Li2GeTeO6 in R3 (on the lattice of Li2ZrTeO6) was studied in revTPSS, where its reciprocal of the direction-averaged inverse hole effective mass equals 2.740 m0. Within PBEsol, LiBiV2O7 in C2, #5 (-0.8% uniaxial strain along [001]) is found to have a reciprocal of the direction-averaged inverse hole effective mass of 1.388 m0, an E(ε) − E(0) of 0.257 meV/atom and a tension-positive uniaxial stress of -0.646 GPa.